crystal, symmetry, theory, remark, bulk elastic modulus [GPa]
MgSc3Mn2, P4/mmm, r2SCAN, doubtful: it relaxed to a cell whose proportions differ from the given one's by over 8%, 55
Cs2PuBrCl5, Cm, PET-OMat-S (machine-learned potential), -, 9